First-principles data

Formula  Space group  System  Theory  Remark  Result
tetragonal KFeTi2O6  No. 123  -  r2SCAN  -  DOS near E_F (about ±0.2 eV) 0.104 states/eV per atom; degree of spin polarisation around E_F -99.84 %; largest single-site spin moment (m_max) 3.995 μB
tetragonal AgAlCl4  No. 112  -  PBE  without LO-TO splitting  top zone-centre optical mode 483 cm-1
monoclinic Sc3In2N5  No. 12  uniaxially strained by -0.5% along [001]  PBEsol  -  cell volume per atom 11.7 Å3/atom
orthorhombic W3MoS8  No. 44  uniaxially strained by -3% along [100]  rev-vdW-DF2  doubtful  CBM effective mass 0.49 m_0